Calculated properties

* triclinic ordered Hf0.75Ti0.25Se2 in No. 1: GGA-PBEsol ΔE_mix vs. Pca21 HfSe2 and Pca21 TiSe2 8.423 meV atom⁻¹